## GeC<sub>4</sub>Si<sub>3</sub> (space group P3m1, No. 156)
revPBE results
harmonic average of the effective mass of holes over crystal directions: 0.614 m_e

## Al<sub>6</sub>N<sub>5</sub>P (space group Cm, No. 8)
r²SCAN+D3(BJ) results
remark: doubtful
harmonic average of the effective mass of holes over crystal directions: 0.403 m_e

## Ta2O5 (space group Pbam), +2.25% shear strain between [010] and [100]
DFT-PBE results
remark: doubtful
harmonic average of the effective mass of holes over crystal directions: 5.430 m_e

## AgCuBr2 (space group R3m), +2.25% uniaxial strain along [0001]
revPBE results
harmonic average of the effective mass of holes over crystal directions: 0.941 m_e
strain energy per atom: 1.210 meV/atom
uniaxial normal stress (compression negative): 0.696 GPa

## GeHf<sub>2</sub>N<sub>4</sub> (space group P2<sub>1</sub>/m, No. 11)
DFT-PBEsol results
remark: doubtful
harmonic average of the effective mass of holes over crystal directions: 1.292 m_e

## MgLaScO4 (space group I4mm), on the lattice of MgLaLuO4
mBJ results
remark: doubtful
harmonic average of the effective mass of holes over crystal directions: 2.529 m_e

## Cu<sub>2</sub>InGaTe<sub>4</sub> (space group I-4, No. 82), -1.5% uniaxial strain along [001]
DFT-PBEsol results
remark: doubtful: the gap is so narrow that the bands may be inverted
harmonic average of the effective mass of holes over crystal directions: 0.078 m_e

## ScInGa<sub>2</sub>O<sub>6</sub> (space group P-3m1, No. 164)
WC results
harmonic average of the effective mass of holes over crystal directions: 2.107 m_e

## K<sub>3</sub>SI (space group R3, No. 146)
DFT-PBE results
harmonic average of the effective mass of holes over crystal directions: 1.705 m_e
modulus of rigidity (Hill average): 5.08 GPa
Hill Young's modulus E<sub>H</sub>: 13.08 GPa
elastic modulus C<sub>11</sub>: 16.12 GPa
elastic modulus C<sub>12</sub>: 5.12 GPa

## Zn<sub>6</sub>SSe<sub>5</sub> (space group P3m1, No. 156)
DFT-PBEsol results
harmonic average of the effective mass of holes over crystal directions: 0.263 m_e

## LaSi<sub>2</sub>NbO<sub>8</sub> (space group I-4m2, No. 119), +2.4% biaxial strain in the (100) plane
DFT-PBEsol results
remark: doubtful
harmonic average of the effective mass of holes over crystal directions: 1.113 m_e

## SnGeSi<sub>2</sub>O<sub>8</sub> (space group C2, No. 5)
revPBE results
harmonic average of the effective mass of holes over crystal directions: 3.602 m_e

## InSc<sub>2</sub>AlN<sub>4</sub> (space group P2/m, No. 10)
DFT-PBEsol results
remark: doubtful
harmonic average of the effective mass of holes over crystal directions: 0.446 m_e

## PbHgSSe (space group P6<sub>3</sub>mc, No. 186)
DFT-PBEsol results
harmonic average of the effective mass of holes over crystal directions: 1.542 m_e

## SnMgO<sub>2</sub> (space group Pm, No. 6), at 16 GPa
PBE+D3(BJ) results
harmonic average of the effective mass of holes over crystal directions: 3.175 m_e

## MgZn<sub>3</sub>O<sub>4</sub> (space group Cm, No. 8), -0.5% uniaxial strain along [001]
DFT-PBEsol results
harmonic average of the effective mass of holes over crystal directions: 0.621 m_e
strain energy per atom: 0.121 meV/atom
uniaxial normal stress (compression negative): -0.567 GPa